Relaxed structures from a DFT study of these cases:
- H2 adsorbed on amorphous Si3N4 with 4.3 NH2 and 4.3 NH per nm², carrying the product of N-H* + MoO2(acac)2 → N-MoO2(acac)* + Hacac
- the reaction MoO2(acac)* + H2 → MoHO2* + Hacac on amorphous Si3N4 with 4.3 NH2 and 4.3 NH per nm², carrying the product of N-H* + MoO2(acac)2 → N-MoO2(acac)* + Hacac
- the reaction MoO2(acac)* + H2 → MoHO(OH)(acac)* on amorphous Si3N4 with 4.3 NH2 and 4.3 NH per nm², carrying the product of N-H* + MoO2(acac)2 → N-MoO2(acac)* + Hacac

They can include metastable forms and reference structures, such as a clean host or a free molecule. Learned potentials proposed many of the starting structures, and made any amorphous part.

A slab (C5H62MoN92O4Si62), relaxed in r2SCAN+rVV10 with the first 78 atoms held:
226
Lattice="14.8504 0 0 -0.2059 15.6823 0 0 0 27.5" pbc="T T F"
H 13.02 4.703 6
H 5.492 12.544 6
H 11.577 2.737 6.169
H 2.224 5.796 6.18
H 4.048 10.578 6.169
H 9.546 13.637 6.18
H 4.895 0.087 6.398
H 6.408 2.757 6.418
H 12.217 7.928 6.398
H 13.73 10.598 6.418
H 0.223 4.558 6.589
H 7.545 12.399 6.589
H 4.157 3.87 6.727
H 11.479 11.711 6.727
H 0.017 7.137 6.786
H 7.34 14.978 6.786
Si 12.192 3.86 6.898
Si 4.664 11.701 6.898
H 9.923 7.277 7.009
H 2.395 15.118 7.009
H 13.265 0.943 7.178
H 5.736 8.784 7.178
N 12.342 7.451 7.282
N 4.814 15.292 7.282
H 1.965 1.413 7.474
N 8.97 2.868 7.483
N 0.587 4.529 7.536
Si 2.178 5.07 7.478
H 9.287 9.254 7.474
N 1.441 10.709 7.483
N 7.909 12.37 7.536
Si 9.501 12.911 7.478
N 3.631 4.099 7.553
H 8.647 6.42 7.608
H 5.314 6.986 7.606
N 10.953 11.94 7.553
H 1.118 14.262 7.608
H 12.636 14.827 7.606
Si 7.124 2.7 7.714
N 10.98 4.927 7.706
Si 14.446 10.541 7.714
N 3.452 12.768 7.706
N 5.484 6.014 7.828
N 12.807 13.855 7.828
Si 10.975 6.671 7.867
Si 13.918 7.426 7.882
Si 3.447 14.512 7.867
Si 6.389 15.267 7.882
N 8.33 5.551 8.019
N 0.802 13.392 8.019
N 13.073 3.293 8.276
N 5.545 11.134 8.276
N 2.119 1.667 8.433
Si 9.514 4.366 8.401
N 9.441 9.508 8.433
Si 1.986 12.207 8.401
N 6.909 1.189 8.522
Si 13.011 1.568 8.501
N 14.232 9.03 8.522
Si 5.483 9.41 8.501
Si 4.238 5.205 8.708
Si 11.56 13.046 8.708
Si 14.318 4.451 8.774
Si 6.811 5.541 8.783
N 2.79 6.118 8.84
Si 6.79 12.292 8.774
Si 14.133 13.382 8.783
N 10.112 13.959 8.84
Si 9.845 1.893 8.914
N 6.641 3.792 8.904
Si 2.317 9.734 8.914
N 13.964 11.633 8.904
N 11.346 1.037 8.985
N 3.818 8.878 8.985
N 14.023 6.166 9.137
N 6.495 14.007 9.137
N 10.729 7.092 9.543
N 3.201 14.934 9.543
Si 3.139 1.025 9.627
N 14.389 1.169 9.556
Si 0.963 2.194 9.615
Si 10.46 8.869 9.631
N 6.859 9.01 9.56
Si 8.284 10.034 9.615
N 9.868 3.389 9.788
Si 2.901 7.546 9.838
N 2.333 11.233 9.788
Si 10.222 15.385 9.839
N 9.027 0.712 9.894
N 1.499 8.551 9.89
N 4.622 1.685 9.999
Si 5.542 3.096 10.04
N 0.444 3.792 10.002
N 11.942 9.529 10.002
Si 12.865 10.937 10.041
N 7.769 11.632 9.996
Si 7.379 1.084 10.217
Si 14.704 8.931 10.214
N 4.678 4.535 10.344
N 6.422 6.386 10.314
N 12 12.377 10.343
N 13.741 14.226 10.317
N 2.147 1.865 10.807
Si 13.806 6.352 10.819
N 9.468 9.71 10.806
Si 6.267 14.184 10.823
Si 14.513 0.032 10.893
Si 6.986 7.875 10.898
N 6.787 2.483 11.099
Si 11.019 6.268 11.107
N 14.114 10.327 11.094
Si 3.491 14.1 11.102
N 13.674 7.958 11.232
N 6.355 0.111 11.255
N 12.52 5.335 11.289
N 4.977 13.168 11.27
Si 10.174 3.425 11.453
Si 5.726 5.371 11.509
N 3.517 7.369 11.457
Si 2.653 11.259 11.453
Si 13.045 13.206 11.513
N 10.835 15.213 11.46
Si 4.924 1.013 11.617
Si 0.71 4.356 11.617
N 0.411 5.996 11.588
N 8.424 7.313 11.62
Si 12.249 8.854 11.62
Si 8.025 12.181 11.618
N 7.714 13.817 11.59
N 0.892 15.149 11.619
N 9.95 5.099 11.753
N 4.181 10.505 11.83
N 2.422 12.938 11.761
N 11.698 2.672 11.871
N 11.069 7.677 12.139
N 3.541 15.515 12.141
N 2.308 4.329 12.242
N 9.629 12.17 12.235
N 13.691 0.764 12.252
Si 11.937 0.934 12.288
Si 2.688 2.662 12.259
N 6.157 8.589 12.264
Si 4.407 8.79 12.275
Si 10.012 10.503 12.261
Si 12.735 3.976 12.383
N 7.167 4.756 12.375
Si 8.52 5.791 12.436
Si 5.208 11.823 12.397
N 14.484 12.588 12.382
Si 0.986 13.621 12.428
N 9.084 2.666 12.532
Si 7.442 3.074 12.545
Si 3.109 5.926 12.543
H 0.461 6.483 12.475
N 1.557 10.503 12.526
Si 10.423 13.759 12.541
H 7.845 14.301 12.472
N 4.333 2.332 12.59
N 14.397 3.502 12.598
N 11.663 10.183 12.583
Si -0.088 10.897 12.552
N 6.87 11.307 12.58
Si 2.136 0.118 12.839
N 4.758 5.66 12.893
Si 9.462 7.958 12.852
N 12.075 13.505 12.898
Si 14.68 1.899 13.228
H 9.49 2.033 13.213
Si 7.165 9.723 13.223
H 1.969 9.892 13.223
N 1.607 1.706 13.313
N 8.94 9.548 13.316
H 4.806 2.625 13.437
H 12.105 10.423 13.465
H 5.096 5.208 13.73
H 12.404 13.015 13.718
N 9.458 14.299 13.846
N 11.331 0.897 13.917
N 2.206 6.436 13.907
N 9 6.64 13.885
N 3.783 8.77 13.898
N 1.464 14.485 13.882
N 6.736 2.508 14.032
N 12.216 4.523 13.984
N 14.06 10.294 14.019
N 4.784 12.413 13.96
O 13.585 7.046 14.125
H 2.062 7.411 14.122
H 14.025 9.285 14.148
H 3.857 12.797 14.075
H 6.805 1.515 14.22
H 11.286 4.2 14.238
H 1.459 5.848 14.235
H 9.464 15.241 14.2
H 11.535 0.016 14.378
H 11.863 1.592 14.441
H 3.962 7.914 14.412
H 4.208 9.526 14.427
H 8.912 13.643 14.379
H 9.596 6.29 14.624
H 2.038 14.106 14.621
H 5.039 11.827 14.743
N 13.981 1.84 14.795
H 7.068 3.009 14.847
N 6.518 9.648 14.83
H 14.417 10.721 14.863
H 6.375 8.696 15.147
Mo 12.901 5.888 15.175
H 14.095 0.97 15.299
H 14.184 2.634 15.388
H 1.741 3.387 15.377
H 7.127 10.1 15.502
O 14.363 4.636 15.887
O 11.426 6.359 15.87
C 1.6 3.683 16.421
C 0.641 4.822 16.511
O 13.75 7.045 16.843
H 1.183 2.809 16.929
H 2.558 3.933 16.87
C 0.953 5.964 17.216
C 0.033 7.017 17.39
H 1.918 6.025 17.696
H 0.234 9.101 17.74
C 0.37 8.168 18.289
H 1.384 8.111 18.677
H 14.513 8.184 19.121

A slab (C5H64MoN92O4Si62), relaxed in r2SCAN+rVV10 with the first 78 atoms held:
228
Lattice="14.8504 0 0 -0.2059 15.6823 0 0 0 27.5" pbc="T T F"
H 13.02 4.703 6
H 5.492 12.544 6
H 11.577 2.737 6.169
H 2.224 5.796 6.18
H 4.048 10.578 6.169
H 9.546 13.637 6.18
H 4.895 0.087 6.398
H 6.408 2.757 6.418
H 12.217 7.928 6.398
H 13.73 10.598 6.418
H 0.223 4.558 6.589
H 7.545 12.399 6.589
H 4.157 3.87 6.727
H 11.479 11.711 6.727
H 0.017 7.137 6.786
H 7.34 14.978 6.786
Si 12.192 3.86 6.898
Si 4.664 11.701 6.898
H 9.923 7.277 7.009
H 2.395 15.118 7.009
H 13.265 0.943 7.178
H 5.736 8.784 7.178
N 12.342 7.451 7.282
N 4.814 15.292 7.282
H 1.965 1.413 7.474
N 8.97 2.868 7.483
N 0.587 4.529 7.536
Si 2.178 5.07 7.478
H 9.287 9.254 7.474
N 1.441 10.709 7.483
N 7.909 12.37 7.536
Si 9.501 12.911 7.478
N 3.631 4.099 7.553
H 8.647 6.42 7.608
H 5.314 6.986 7.606
N 10.953 11.94 7.553
H 1.118 14.262 7.608
H 12.636 14.827 7.606
Si 7.124 2.7 7.714
N 10.98 4.927 7.706
Si 14.446 10.541 7.714
N 3.452 12.768 7.706
N 5.484 6.014 7.828
N 12.807 13.855 7.828
Si 10.975 6.671 7.867
Si 13.918 7.426 7.882
Si 3.447 14.512 7.867
Si 6.389 15.267 7.882
N 8.33 5.551 8.019
N 0.802 13.392 8.019
N 13.073 3.293 8.276
N 5.545 11.134 8.276
N 2.119 1.667 8.433
Si 9.514 4.366 8.401
N 9.441 9.508 8.433
Si 1.986 12.207 8.401
N 6.909 1.189 8.522
Si 13.011 1.568 8.501
N 14.232 9.03 8.522
Si 5.483 9.41 8.501
Si 4.238 5.205 8.708
Si 11.56 13.046 8.708
Si 14.318 4.451 8.774
Si 6.811 5.541 8.783
N 2.79 6.118 8.84
Si 6.79 12.292 8.774
Si 14.133 13.382 8.783
N 10.112 13.959 8.84
Si 9.845 1.893 8.914
N 6.641 3.792 8.904
Si 2.317 9.734 8.914
N 13.964 11.633 8.904
N 11.346 1.037 8.985
N 3.818 8.878 8.985
N 14.023 6.166 9.137
N 6.495 14.007 9.137
N 10.729 7.092 9.543
N 3.201 14.934 9.543
Si 3.139 1.026 9.628
N 14.387 1.17 9.56
Si 0.963 2.193 9.616
Si 10.461 8.867 9.628
N 6.857 9.013 9.56
Si 8.284 10.034 9.616
N 9.87 3.386 9.785
Si 2.9 7.545 9.842
N 2.331 11.233 9.788
Si 10.224 15.387 9.841
N 9.027 0.71 9.893
N 1.499 8.553 9.891
N 4.624 1.682 9.999
Si 5.542 3.095 10.04
N 0.447 3.791 9.998
N 11.942 9.527 9.999
Si 12.863 10.937 10.037
N 7.772 11.633 9.996
Si 7.38 1.084 10.217
Si 14.704 8.927 10.215
N 4.677 4.533 10.34
N 6.415 6.388 10.313
N 11.999 12.376 10.343
N 13.737 14.231 10.317
N 2.149 1.865 10.807
Si 13.817 6.348 10.821
N 9.47 9.706 10.809
Si 6.268 14.185 10.822
Si 14.513 0.037 10.9
Si 6.972 7.878 10.894
N 6.791 2.483 11.095
Si 11.029 6.263 11.099
N 14.099 10.32 11.1
Si 3.492 14.102 11.102
N 13.678 7.953 11.239
N 6.357 0.111 11.257
N 12.526 5.339 11.296
N 4.979 13.168 11.27
Si 10.176 3.423 11.449
Si 5.715 5.37 11.508
N 3.512 7.372 11.462
Si 2.655 11.261 11.452
Si 13.047 13.207 11.51
N 10.835 15.214 11.465
Si 4.923 1.012 11.617
Si 0.712 4.357 11.613
N 0.43 6.001 11.574
N 8.416 7.323 11.609
Si 12.257 8.857 11.616
Si 8.026 12.18 11.62
N 7.716 13.816 11.593
N 0.895 15.148 11.614
N 9.942 5.102 11.718
N 4.183 10.507 11.829
N 2.425 12.938 11.76
N 11.699 2.668 11.864
N 11.08 7.67 12.145
N 3.542 15.514 12.142
N 2.31 4.327 12.236
N 9.63 12.167 12.243
N 13.698 0.768 12.267
Si 11.943 0.936 12.295
Si 2.688 2.663 12.263
N 6.151 8.588 12.266
Si 4.398 8.789 12.279
Si 10.014 10.501 12.262
Si 12.726 3.979 12.388
N 7.163 4.757 12.366
Si 8.516 5.789 12.398
Si 5.209 11.824 12.397
N 14.488 12.588 12.373
Si 0.989 13.623 12.426
N 9.084 2.669 12.527
Si 7.442 3.075 12.542
H 0.448 6.451 12.484
N 1.557 10.503 12.523
Si -0.085 10.901 12.546
Si 10.427 13.76 12.544
H 7.838 14.304 12.472
N 4.336 2.333 12.587
N 14.392 3.507 12.588
Si 3.099 5.923 12.554
N 11.658 10.17 12.594
N 6.874 11.303 12.581
Si 2.133 0.12 12.839
Si 9.464 7.951 12.833
N 4.753 5.657 12.892
N 12.078 13.497 12.896
Si 14.689 1.917 13.236
H 9.497 2.066 13.231
Si 7.161 9.718 13.222
H 1.971 9.886 13.214
N 1.608 1.705 13.311
N 8.943 9.537 13.322
H 4.796 2.615 13.445
H 12.14 10.475 13.434
H 5.089 5.204 13.729
H 12.419 13.037 13.727
N 11.352 0.899 13.93
N 2.206 6.438 13.917
N 9.023 6.613 13.861
N 3.766 8.786 13.894
N 9.479 14.292 13.866
N 1.461 14.485 13.879
N 6.74 2.507 14.029
N 12.137 4.483 13.972
N 14.06 10.311 14.024
N 4.793 12.421 13.958
O 13.922 6.602 14.126
H 2.012 7.411 14.091
H 14.023 9.302 14.146
H 3.878 12.835 14.069
H 6.792 1.511 14.208
H 9.442 15.244 14.191
H 1.484 5.838 14.285
H 11.516 0.002 14.379
H 11.468 3.858 14.413
H 3.882 7.928 14.42
H 4.185 9.538 14.432
H 8.878 13.649 14.354
H 11.923 1.558 14.463
H 9.696 6.158 14.462
H 2.02 14.112 14.632
H 5.031 11.834 14.745
N 14.003 1.899 14.817
H 7.079 2.994 14.849
N 6.514 9.643 14.829
H 14.489 10.707 14.852
Mo 12.76 5.886 15.147
H 6.325 8.699 15.142
H 14.12 1.032 15.326
H 14.292 2.669 15.41
H 10.454 10.037 15.429
H 7.113 10.087 15.514
O 12.06 7.764 15.597
O 10.869 5.451 16.137
H 12.038 10.189 16.201
C 11.124 8.266 16.329
C 11.045 9.756 16.311
O 13.615 5.196 16.442
H 8.196 5.214 16.674
C 10.079 6.131 16.862
H 11.851 2.968 17.038
C 10.197 7.514 17.033
H 11.475 2.325 17.053
H 10.546 10.144 17.196
C 8.931 5.387 17.466
H 9.459 8.032 17.628
H 9.269 4.417 17.828
H 8.451 5.947 18.266

A slab (C5H62MoN92O4Si62), relaxed in r2SCAN+rVV10 with the first 78 atoms held:
226
Lattice="14.8504 0 0 -0.2059 15.6823 0 0 0 27.5" pbc="T T F"
H 13.02 4.703 6
H 5.492 12.544 6
H 11.577 2.737 6.169
H 2.224 5.796 6.18
H 4.048 10.578 6.169
H 9.546 13.637 6.18
H 4.895 0.087 6.398
H 6.408 2.757 6.418
H 12.217 7.928 6.398
H 13.73 10.598 6.418
H 0.223 4.558 6.589
H 7.545 12.399 6.589
H 4.157 3.87 6.727
H 11.479 11.711 6.727
H 0.017 7.137 6.786
H 7.34 14.978 6.786
Si 12.192 3.86 6.898
Si 4.664 11.701 6.898
H 9.923 7.277 7.009
H 2.395 15.118 7.009
H 13.265 0.943 7.178
H 5.736 8.784 7.178
N 12.342 7.451 7.282
N 4.814 15.292 7.282
H 1.965 1.413 7.474
N 8.97 2.868 7.483
N 0.587 4.529 7.536
Si 2.178 5.07 7.478
H 9.287 9.254 7.474
N 1.441 10.709 7.483
N 7.909 12.37 7.536
Si 9.501 12.911 7.478
N 3.631 4.099 7.553
H 8.647 6.42 7.608
H 5.314 6.986 7.606
N 10.953 11.94 7.553
H 1.118 14.262 7.608
H 12.636 14.827 7.606
Si 7.124 2.7 7.714
N 10.98 4.927 7.706
Si 14.446 10.541 7.714
N 3.452 12.768 7.706
N 5.484 6.014 7.828
N 12.807 13.855 7.828
Si 10.975 6.671 7.867
Si 13.918 7.426 7.882
Si 3.447 14.512 7.867
Si 6.389 15.267 7.882
N 8.33 5.551 8.019
N 0.802 13.392 8.019
N 13.073 3.293 8.276
N 5.545 11.134 8.276
N 2.119 1.667 8.433
Si 9.514 4.366 8.401
N 9.441 9.508 8.433
Si 1.986 12.207 8.401
N 6.909 1.189 8.522
Si 13.011 1.568 8.501
N 14.232 9.03 8.522
Si 5.483 9.41 8.501
Si 4.238 5.205 8.708
Si 11.56 13.046 8.708
Si 14.318 4.451 8.774
Si 6.811 5.541 8.783
N 2.79 6.118 8.84
Si 6.79 12.292 8.774
Si 14.133 13.382 8.783
N 10.112 13.959 8.84
Si 9.845 1.893 8.914
N 6.641 3.792 8.904
Si 2.317 9.734 8.914
N 13.964 11.633 8.904
N 11.346 1.037 8.985
N 3.818 8.878 8.985
N 14.023 6.166 9.137
N 6.495 14.007 9.137
N 10.729 7.092 9.543
N 3.201 14.934 9.543
Si 3.139 1.028 9.628
N 14.386 1.172 9.561
Si 0.964 2.195 9.616
Si 10.46 8.866 9.627
N 6.858 9.01 9.56
Si 8.284 10.033 9.616
N 9.866 3.391 9.789
Si 2.903 7.544 9.84
N 2.333 11.232 9.788
Si 10.223 15.386 9.842
N 9.028 0.71 9.892
N 1.499 8.55 9.891
N 4.625 1.682 9.999
Si 5.542 3.095 10.04
N 0.452 3.794 9.994
N 11.945 9.523 9.996
Si 12.863 10.937 10.036
N 7.772 11.631 9.996
Si 7.381 1.085 10.217
Si 14.704 8.924 10.216
N 4.676 4.532 10.342
N 6.412 6.386 10.315
N 11.998 12.374 10.343
N 13.738 14.229 10.313
N 2.151 1.87 10.805
Si 13.799 6.342 10.82
N 9.47 9.704 10.81
Si 6.27 14.185 10.823
Si 14.509 0.034 10.897
Si 6.977 7.872 10.895
N 6.792 2.485 11.093
Si 11.023 6.255 11.097
N 14.103 10.32 11.097
Si 3.494 14.102 11.1
N 6.357 0.112 11.255
N 12.509 5.317 11.255
N 13.68 7.951 11.255
N 4.98 13.166 11.269
Si 10.173 3.417 11.454
Si 5.712 5.369 11.511
N 3.513 7.372 11.462
Si 2.658 11.26 11.45
Si 13.042 13.212 11.508
N 10.834 15.211 11.465
Si 4.924 1.013 11.616
Si 0.706 4.338 11.62
N 0.381 5.969 11.605
N 8.42 7.308 11.607
Si 12.251 8.855 11.613
Si 8.026 12.181 11.62
N 7.715 13.815 11.593
N 0.897 15.152 11.61
N 9.952 5.095 11.761
N 4.183 10.505 11.834
N 2.425 12.937 11.757
N 11.695 2.673 11.872
N 11.078 7.668 12.137
N 3.545 15.513 12.142
N 2.308 4.33 12.234
N 9.629 12.168 12.242
N 13.683 0.742 12.264
Si 11.936 0.939 12.298
Si 2.69 2.665 12.263
N 6.156 8.585 12.267
Si 4.403 8.787 12.277
Si 10.012 10.503 12.262
Si 12.745 3.973 12.379
N 7.158 4.754 12.374
Si 8.511 5.784 12.423
Si 5.209 11.825 12.398
N 14.488 12.597 12.368
Si 0.991 13.629 12.421
N 9.077 2.654 12.52
Si 7.439 3.069 12.545
H 0.545 6.464 12.476
N 1.556 10.498 12.516
Si -0.08 10.915 12.534
Si 10.424 13.763 12.546
H 7.847 14.302 12.472
N 4.342 2.34 12.582
N 14.386 3.449 12.552
Si 3.095 5.924 12.556
N 11.655 10.164 12.595
N 6.872 11.303 12.581
Si 2.139 0.122 12.837
Si 9.463 7.951 12.824
N 4.749 5.663 12.9
N 12.075 13.495 12.896
Si 14.691 1.879 13.239
H 9.494 2.069 13.237
Si 7.161 9.719 13.221
H 1.969 9.895 13.221
N 1.619 1.704 13.309
N 8.941 9.537 13.317
H 12.142 10.48 13.426
H 4.788 2.579 13.461
H 5.08 5.181 13.724
H 12.414 13.032 13.726
N 11.321 0.922 13.924
N 2.136 6.464 13.855
N 9.004 6.635 13.872
N 3.791 8.773 13.907
N 9.464 14.305 13.851
N 1.464 14.484 13.874
N 6.746 2.501 14.035
N 12.266 4.583 13.963
H 11.271 4.803 14.001
N 14.058 10.352 14.018
N 4.789 12.426 13.955
H 3.884 12.861 14.061
H 6.872 1.518 14.246
H 2.116 7.418 14.174
H 14.097 9.355 14.195
H 9.485 15.251 14.198
H 11.56 0.077 14.432
H 11.759 1.684 14.438
H 1.549 5.826 14.377
H 3.991 7.917 14.415
H 4.225 9.529 14.428
H 8.919 13.657 14.394
H 9.63 6.26 14.571
H 2.022 14.112 14.628
N 14.036 1.77 14.821
H 7.026 3.037 14.846
N 6.517 9.654 14.83
H 14.389 10.837 14.843
H 5.018 11.846 14.751
O -0.056 4.656 15.095
H 13.986 0.824 15.178
H 6.385 8.709 15.172
H 14.498 2.359 15.503
Mo 13.249 5.238 15.502
H 7.091 10.15 15.501
H 9.836 8.877 15.561
O 11.621 6.666 15.687
O 14.246 6.994 15.985
H 0.919 9.058 16.207
C 11.504 7.774 16.294
C 10.128 8.331 16.467
H 9.405 7.528 16.601
C 13.909 8.09 16.574
C 12.606 8.501 16.777
O 12.758 4.415 16.899
C 0.219 8.917 17.034
H 10.091 9.024 17.307
H 12.427 9.441 17.277
H -0.092 9.882 17.428
H 0.756 8.367 17.81

A slab (C5H62MoN92O4Si62), relaxed in r2SCAN+rVV10 with the first 78 atoms held:
226
Lattice="14.8504 0 0 -0.2059 15.6823 0 0 0 27.5" pbc="T T F"
H 13.02 4.703 6
H 5.492 12.544 6
H 11.577 2.737 6.169
H 2.224 5.796 6.18
H 4.048 10.578 6.169
H 9.546 13.637 6.18
H 4.895 0.087 6.398
H 6.408 2.757 6.418
H 12.217 7.928 6.398
H 13.73 10.598 6.418
H 0.223 4.558 6.589
H 7.545 12.399 6.589
H 4.157 3.87 6.727
H 11.479 11.711 6.727
H 0.017 7.137 6.786
H 7.34 14.978 6.786
Si 12.192 3.86 6.898
Si 4.664 11.701 6.898
H 9.923 7.277 7.009
H 2.395 15.118 7.009
H 13.265 0.943 7.178
H 5.736 8.784 7.178
N 12.342 7.451 7.282
N 4.814 15.292 7.282
H 1.965 1.413 7.474
N 8.97 2.868 7.483
N 0.587 4.529 7.536
Si 2.178 5.07 7.478
H 9.287 9.254 7.474
N 1.441 10.709 7.483
N 7.909 12.37 7.536
Si 9.501 12.911 7.478
N 3.631 4.099 7.553
H 8.647 6.42 7.608
H 5.314 6.986 7.606
N 10.953 11.94 7.553
H 1.118 14.262 7.608
H 12.636 14.827 7.606
Si 7.124 2.7 7.714
N 10.98 4.927 7.706
Si 14.446 10.541 7.714
N 3.452 12.768 7.706
N 5.484 6.014 7.828
N 12.807 13.855 7.828
Si 10.975 6.671 7.867
Si 13.918 7.426 7.882
Si 3.447 14.512 7.867
Si 6.389 15.267 7.882
N 8.33 5.551 8.019
N 0.802 13.392 8.019
N 13.073 3.293 8.276
N 5.545 11.134 8.276
N 2.119 1.667 8.433
Si 9.514 4.366 8.401
N 9.441 9.508 8.433
Si 1.986 12.207 8.401
N 6.909 1.189 8.522
Si 13.011 1.568 8.501
N 14.232 9.03 8.522
Si 5.483 9.41 8.501
Si 4.238 5.205 8.708
Si 11.56 13.046 8.708
Si 14.318 4.451 8.774
Si 6.811 5.541 8.783
N 2.79 6.118 8.84
Si 6.79 12.292 8.774
Si 14.133 13.382 8.783
N 10.112 13.959 8.84
Si 9.845 1.893 8.914
N 6.641 3.792 8.904
Si 2.317 9.734 8.914
N 13.964 11.633 8.904
N 11.346 1.037 8.985
N 3.818 8.878 8.985
N 14.023 6.166 9.137
N 6.495 14.007 9.137
N 10.729 7.092 9.543
N 3.201 14.934 9.543
Si 3.139 1.026 9.628
N 14.387 1.17 9.56
Si 0.963 2.193 9.616
Si 10.461 8.867 9.628
N 6.857 9.013 9.56
Si 8.284 10.034 9.616
N 9.871 3.386 9.785
Si 2.9 7.545 9.842
N 2.331 11.233 9.788
Si 10.224 15.387 9.84
N 9.027 0.71 9.893
N 1.499 8.553 9.891
N 4.624 1.682 10
Si 5.542 3.095 10.04
N 0.447 3.791 9.997
N 11.942 9.527 9.999
Si 12.863 10.937 10.037
N 7.772 11.633 9.996
Si 7.38 1.084 10.217
Si 14.704 8.927 10.215
N 4.677 4.533 10.341
N 6.415 6.388 10.314
N 11.999 12.376 10.343
N 13.737 14.231 10.317
N 2.149 1.865 10.807
Si 13.817 6.348 10.821
N 9.47 9.706 10.81
Si 6.268 14.185 10.823
Si 14.513 0.037 10.901
Si 6.972 7.878 10.895
N 6.791 2.483 11.095
Si 11.029 6.263 11.099
N 14.1 10.32 11.1
Si 3.492 14.102 11.102
N 13.678 7.953 11.238
N 6.357 0.112 11.257
N 12.526 5.338 11.295
N 4.979 13.168 11.27
Si 10.176 3.423 11.449
Si 5.716 5.369 11.508
N 3.512 7.372 11.462
Si 2.655 11.26 11.452
Si 13.047 13.207 11.51
N 10.835 15.214 11.465
Si 4.922 1.012 11.617
Si 0.713 4.357 11.613
N 0.431 6.001 11.574
N 8.415 7.323 11.611
Si 12.257 8.857 11.616
Si 8.026 12.179 11.62
N 7.716 13.816 11.593
N 0.895 15.147 11.615
N 9.942 5.102 11.718
N 4.183 10.507 11.829
N 2.425 12.938 11.76
N 11.7 2.668 11.865
N 11.081 7.67 12.145
N 3.541 15.514 12.143
N 2.31 4.327 12.235
N 9.63 12.167 12.243
N 13.698 0.769 12.268
Si 11.943 0.937 12.294
Si 2.687 2.663 12.263
N 6.151 8.588 12.267
Si 4.398 8.789 12.279
Si 10.014 10.5 12.262
Si 12.726 3.98 12.388
N 7.163 4.757 12.368
Si 8.517 5.788 12.399
Si 5.209 11.824 12.397
N 14.488 12.588 12.374
Si 0.989 13.623 12.426
N 9.084 2.668 12.527
Si 7.442 3.075 12.542
H 0.449 6.451 12.484
N 1.556 10.503 12.523
Si -0.085 10.901 12.546
Si 10.427 13.759 12.544
H 7.839 14.303 12.472
N 4.336 2.333 12.587
N 14.392 3.507 12.587
Si 3.099 5.923 12.554
N 11.658 10.17 12.594
N 6.874 11.302 12.581
Si 2.133 0.12 12.839
Si 9.465 7.95 12.834
N 4.752 5.657 12.892
N 12.078 13.497 12.896
Si 14.689 1.917 13.236
H 9.497 2.067 13.232
Si 7.161 9.717 13.223
H 1.971 9.886 13.214
N 1.608 1.705 13.312
N 8.943 9.537 13.323
H 4.796 2.612 13.447
H 12.14 10.473 13.435
H 5.088 5.202 13.729
H 12.418 13.036 13.727
N 11.354 0.897 13.931
N 2.206 6.437 13.917
N 9.026 6.611 13.862
N 3.765 8.786 13.894
N 9.477 14.292 13.864
N 1.461 14.485 13.879
N 6.74 2.507 14.03
N 12.141 4.486 13.971
N 14.06 10.309 14.024
N 4.793 12.421 13.958
O 13.91 6.618 14.11
H 2.01 7.41 14.091
H 14.024 9.3 14.144
H 3.878 12.835 14.069
H 6.799 1.512 14.212
H 9.445 15.244 14.192
H 1.486 5.836 14.286
H 11.518 0 14.376
H 11.474 3.862 14.415
H 3.881 7.928 14.42
H 4.185 9.537 14.432
H 8.882 13.649 14.357
H 11.929 1.553 14.463
H 9.704 6.156 14.457
H 2.021 14.112 14.631
H 5.03 11.834 14.745
N 14.005 1.901 14.82
H 7.075 2.999 14.848
N 6.514 9.643 14.829
H 14.487 10.705 14.852
Mo 12.766 5.893 15.143
H 6.326 8.699 15.143
H 14.138 1.035 15.329
H 14.298 2.673 15.408
H 10.448 10.029 15.441
H 7.113 10.087 15.514
O 12.055 7.761 15.608
O 10.878 5.435 16.14
H 12.022 10.181 16.232
C 11.113 8.255 16.338
C 11.029 9.744 16.327
O 13.643 5.215 16.428
H 8.176 5.241 16.652
C 10.077 6.11 16.857
C 10.186 7.495 17.032
H 10.518 10.126 17.209
C 8.921 5.366 17.444
H 9.44 8.006 17.624
H 9.24 4.375 17.765
H 8.459 5.905 18.268
